Simulation summary

HSE06 on r2SCAN geometries gives an In atom (neighbours O at 2.05, 2.06, 2.13, 2.18 and 2.30 Å; nearest metal Zn at 3.12 Å; 4.36 Å from the defect) at interstitial H (charge 0; as H on metal; nearest metals Zn at 1.8 Å, Zn at 1.9 Å, Ga at 2.5 Å, Zn at 2.8 Å and Ga at 3.2 Å) in amorphous InGaZnO4 (cooled at 3 K/ps) (remark: a learned potential made the glass; the structure isn't a minimum in HSE06; this method's Ga and In couplings were 30 to 70% too small in two measured radicals; the isotropic part lacks core polarization; this form is never the stable one in HSE06) a ¹¹⁵In Fermi contact hyperfine coupling of -70.1 MHz, a ¹¹⁵In HFCC (smallest-magnitude principal component) of -64.4 MHz, a principal value of A(¹¹⁵In) with the second-largest magnitude of -72.5 MHz and a largest-magnitude principal value of the ¹¹⁵In hyperfine tensor of -73.3 MHz.